First-principles data

Within HSE06 ΔSCF on r2SCAN+rVV10 geometries, a C atom (in C5H8O2; bonded to H and 2 C) of reacted acetylacetone (enol) (turned into C6H11O2 (with CH3 from the slab, on Si)) on CH3-terminated α-cristobalite SiO2(101) (4.9 Si-CH3/nm²) (surface coverage 0.61 nm⁻²) (remark: its lab check passed, but had no case like this; other products may be lower) is found to have a C 1s core-level binding energy (CLBE, from the surface's pre-adsorption vacuum level, aligned to one measured peak) of 288.77 eV.